First-principles data

β-magnesium molybdate [C2/m] | hybrid DFT (HSE06) | shortest bond length from Mg to its first coordination sphere 2.030 Å | maximum distance from Mg to its first-shell neighbors 2.180 Å
Cu4Mg2SiGeS6Se2 [Cm] | DFT (r2SCAN) | shortest bond length from Mg to its first coordination sphere 2.442 Å | maximum distance from Mg to its first-shell neighbors 2.582 Å